Calculated properties

Task: estimate the r²SCAN+rVV10 result for LiRaPo2 (P4/nmm, #129).
Answer: electronic density of states N(EF) with SO coupling 0.10 per eV per atom